[r²SCAN+U+rVV10] galaxite (MnAl2O4): average volume per atom = 9.8 Å³ per atom